First-principles data

[r²SCAN+rVV10] a-Si3N4 with 4.3 NH2/nm² and 4.3 NH/nm², etch step (*N)2(*NH)Si(OH) + H2O(g) → (*N)(*NH)Si(OH)2 + *NH (H2O breaking the Si-N back bond (to *N)), at the Si that starts bonded to O at 1.64, N at 1.71, N at 1.79 and N at 1.86 Å, whose 1.86 Å bond breaks, 1.16 nm² cell (remark: one patch of a glass that a learned potential made; one site of one small amorphous model; the surface is metastable, as it has a lower form): partial atomic charge (Hirshfeld) of the reacting Si in the transition structure = 0.53 e, partial atomic charge (Hirshfeld) of the reacting O in the transition structure = -0.19 e, partial atomic charge (Hirshfeld) of the reacting H in the transition structure = 0.13 e